{"formula": "Li3SbO4", "sg": "#139", "xc": "HSE06@PBE", "theoretical energy band gap [eV]": 3.62}
{"formula": "wurtzite HgSe", "sg": "#186", "case": "(11-20) facet, 4.3 Å film", "xc": "HSE", "theoretical energy band gap [eV]": 2.20, "experiment": "bulk HgSe (F-43m): band gap 0.0 eV (zero-gap material)"}
{"formula": "Ca2CdC3N6", "sg": "#12", "xc": "r²SCAN0", "theoretical energy band gap [eV]": 5.24}
{"formula": "AlN", "sg": "Fm-3m", "xc": "HSE", "theoretical energy band gap [eV]": 5.98, "experiment": "AlN (phase not stated): band gap 6.2 eV (extrapolated to 0 K, Varshni fit)"}
{"formula": "ordered GeS0.5Te0.5", "sg": "#8", "xc": "PBE0@PBE", "theoretical energy band gap [eV]": 1.23}
{"formula": "ordered Hf0.5Zr0.5O2", "sg": "#7", "case": "(010) facet, 5.2 Å film", "xc": "HSE", "remark": "doubtful: the cells may differ in a second way, such as a distortion that only some of them made, so their differences needn't come from the stated change", "theoretical energy band gap [eV]": 5.49}
{"formula": "CsRbSb4S8", "sg": "#1", "xc": "HSE06@PBE", "theoretical energy band gap [eV]": 2.16}
{"formula": "Si2N2O", "sg": "#36", "case": "(110) facet, 14.2 Å film", "xc": "r²SCAN", "theoretical energy band gap [eV]": 4.31}
{"formula": "Cu2GaBSe4", "sg": "#82", "case": "(100) facet, 10.8 Å film", "xc": "HSE03", "theoretical energy band gap [eV]": 0.72}
{"formula": "cubic BAs", "sg": "F-43m", "case": "(110) surface, 10.2 Å film", "xc": "r²SCAN+D3(BJ)", "theoretical energy band gap [eV]": 0.68, "experiment": "BAs (cubic, F-43m): band gap 2.1 eV (single crystal, (110) face, approximate, interior of cleaved surface, p-type, possible tip-induced band bending, scanning tunnelling spectroscopy)"}
{"formula": "WMo2S6", "sg": "#8", "case": "isolated sheet, 1 layer", "xc": "HSE06@PBE", "theoretical energy band gap [eV]": 2.38}
{"formula": "SrAl4", "case": "(100) film, about 9 Å thick, with Ba for the outermost Sr", "xc": "GGA-PBEsol", "theoretical energy band gap [eV]": 0.00}